{"compound": "NaLaY6Zr2N10", "space_group": "P-6m2", "method": "r2SCAN", "theoretical band gap Eg [eV]": 1.01}
{"compound": "Rh2InSn2", "space_group": "P-3m1", "method": "r2SCAN", "ρ [g/cc]": 9.57, "decomposition energy ΔEd (compound minus competing phases) [meV per atom]": 11, "cohesive energy of the solid [eV/atom]": 4.42, "DOS at the Fermi level [per eV per atom]": 0.24}
{"compound": "calcite-type BaCO3", "method": "r²SCAN+rVV10", "net magnetic moment μ [Bohr magnetons per atom]": 0.00}
{"compound": "HfSc2CaTe6", "space_group": "C2/m", "method": "r²SCAN+rVV10", "bulk elastic modulus [GPa]": 31}
{"compound": "AgSO4", "space_group": "P21/m", "system": "(001) surface, on: cation", "method": "r2SCAN", "adsorption energy of H2O at a cation site [eV]": -0.74, "adsorption energy of NH3 at a cation site [eV]": -0.99, "E_ads(H2O) − E_ads(NH3) on a metal or metalloid ion [eV]": 0.26}
{"compound": "GeSe2", "space_group": "P42/nmc", "experiment": "GeSe2 (amorphous): density 4.16 g/cm³ (293 K); GeSe2 (phase not stated): cohesive energy 3.14 eV per atom (heats of formation)", "method": "r2SCAN", "ρ [g/cc]": 4.77, "decomposition energy ΔEd (compound minus competing phases) [meV per atom]": 45, "cohesive energy of the solid [eV/atom]": 3.25}
{"compound": "W2HfN4", "space_group": "Pnnm", "method": "r2SCAN", "formation enthalpy [eV/atom]": -1.10}
{"compound": "AcLaN2", "space_group": "Cm", "system": "(10-1)-oriented surface, atoms: as cut", "method": "band alignment in G0W0 (on r²SCAN's bands)", "IP (G0W0) [eV]": 3.55, "electron affinity χ at the G_0W_0 level [eV]": 2.07}
{"compound": "HgIn2Se4", "space_group": "Fd-3m", "experiment": "HgIn2Se4 (defect chalcopyrite, I-4): density 6.26 g/cm³ (298 K)", "method": "r²SCAN+rVV10", "ρ [g/cc]": 6.67, "decomposition energy ΔEd (compound minus competing phases) [meV per atom]": 6, "cohesive energy of the solid [eV/atom]": 2.98}
{"compound": "Pr8CoV3O16(AsO4)4", "space_group": "I-4", "method": "r2SCAN", "ρ [g/cc]": 5.72, "decomposition energy ΔEd (compound minus competing phases) [meV per atom]": 30}
{"compound": "CaAl2Si2-type BaCd2As2", "space_group": "P-3m1", "method": "r²SCAN+rVV10", "net magnetic moment μ [Bohr magnetons per atom]": 0.00}
{"compound": "CuNi12O16H10F4", "space_group": "C2/m", "method": "r²SCAN+U", "ρ [g/cc]": 4.99, "decomposition energy ΔEd (compound minus competing phases) [meV per atom]": 36, "DOS at the Fermi level [per eV per atom]": 0.08}
{"compound": "Ir8As8Te3Se5", "space_group": "P1", "method": "r²SCAN+rVV10", "net magnetic moment μ [Bohr magnetons per atom]": 0.00}
{"compound": "Mg2Sn3O8", "space_group": "P63mc", "method": "r2SCAN", "modulus of rigidity [GPa]": 63, "modulus of elasticity in tension [GPa]": 163}
{"compound": "AgAuInGaO4", "space_group": "P2/c", "method": "HSE06", "atomic volume [Å³/atom]": 13.3}
{"compound": "TcNiCu2O4", "space_group": "P-1", "method": "r²SCAN+U", "atomic volume [Å³/atom]": 11.3}
{"compound": "Zn18La5Ba2NaSi6", "space_group": "P4/mmm", "method": "r²SCAN+rVV10", "net magnetic moment μ [Bohr magnetons per atom]": 0.00}
{"compound": "Rh3In5GaTe", "space_group": "Fmm2", "system": "(100) surface", "method": "r2SCAN", "remark": "on (100), C next to Rh, O to In and Rh", "r²SCAN co-adsorption energy of adjacent CO2 fragments [eV]": 0.16}
{"compound": "Rb2CaHgF6", "space_group": "P21/c", "method": "r2SCAN", "modulus of rigidity [GPa]": 15, "modulus of elasticity in tension [GPa]": 40}
{"compound": "Ti2ZrSr2O8", "space_group": "P1", "method": "r2SCAN", "formation enthalpy [eV/atom]": -3.49}
{"compound": "InIrRuHf", "space_group": "F-43m", "system": "interstitial H atom (H_{i})", "method": "r2SCAN", "interstitial hydrogen binding energy [eV]": -0.78, "ΔV_rel(H_i) [Å³]": 3.8, "H-induced change in net cell magnetic moment (one atom added) [Bohr magnetons]": 0.00}
{"compound": "Co4SrSi2", "space_group": "P4/nmm", "method": "r2SCAN", "modulus of rigidity [GPa]": 41, "modulus of elasticity in tension [GPa]": 97}
{"compound": "NbAg2RbS4", "space_group": "I222", "method": "r2SCAN", "theoretical band gap Eg [eV]": 0.70}
{"compound": "Al2Mg3As4", "space_group": "P-42m", "method": "r2SCAN", "bulk elastic modulus [GPa]": 60}
{"compound": "Al2Ir2Lu3Dy5", "space_group": "F-43m", "method": "r2SCAN", "remark": "4f moments left out", "net magnetic moment μ [Bohr magnetons per atom]": 0.00}
{"compound": "K4MgO3", "space_group": "P21", "method": "r²SCAN+rVV10", "net magnetic moment μ [Bohr magnetons per atom]": 0.00}
{"compound": "In2Li5SbTe2Se2S4", "space_group": "P2", "method": "r²SCAN+rVV10", "net magnetic moment μ [Bohr magnetons per atom]": 0.00}
{"compound": "CuLuO3", "space_group": "Pnma", "system": "(301)-oriented surface", "method": "r²SCAN+U+rVV10", "remark": "may be polar", "surface energy σ [J m-2]": 1.62}
{"compound": "Hf2RbN3", "space_group": "P-3m1", "method": "r2SCAN", "formation enthalpy [eV/atom]": -1.55}
{"compound": "In2Ag2TeS3", "space_group": "C2", "method": "r²SCAN+rVV10", "ρ [g/cc]": 5.29, "decomposition energy ΔEd (compound minus competing phases) [meV per atom]": 43, "cohesive energy of the solid [eV/atom]": 3.40}
{"compound": "Sn4InSb", "space_group": "R-3m", "method": "r2SCAN", "formation enthalpy [eV/atom]": 0.02}
{"compound": "AlFe2GeSi", "space_group": "Pmma", "method": "r2SCAN", "ρ [g/cc]": 6.29, "decomposition energy ΔEd (compound minus competing phases) [meV per atom]": 82, "cohesive energy of the solid [eV/atom]": 4.43, "DOS at the Fermi level [per eV per atom]": 0.44}